Crystal, Case, Method, Remark, log₁₀ of the uptake rate on bare Si relative to that on SiOCH (T = 400 °C), log₁₀ of the uptake rate on bare Si relative to that on SiOCH (T = 500 °C), log₁₀ of the uptake rate on bare Si relative to that on SiOCH (T = 600 °C)
"bare Si(100), with buckled dimers (p(2×2)) versus methylated amorphous SiO2 (a model of SiOCH), with 2.8 Si-CH3 and 1.4 OH per nm²", "initial uptake of SiH3Cl with no inhibitor, precursor at 10 Pa", transition-state theory on optB88-vdW//r2SCAN+rVV10 (no better than guessing on published processes), "r2SCAN+rVV10 missed its lab check on sticking probabilities; first steps on ideal surfaces, not a film's selectivity; one patch of a glass that a learned potential made; the slab may have a lower form; this approach missed its lab check on selectivity", 6.6, 5.7, 4.3